- gas-phase reaction Cu(P(CH3)3)Cp → CuCp + P(CH3)3: a collision-limit estimate on r2SCAN-D4//PBE0-D3(BJ) with Lindemann falloff (remark: not checked against measurements) log k upper limit (base 10, k in s⁻¹) at 300 °C and 100 Pa N₂ -5.7